Computed values

Q: What does r2SCAN give for orthorhombic HfMoSi4 in Cmme?
A: The formation energy per atom is -0.33 eV/atom.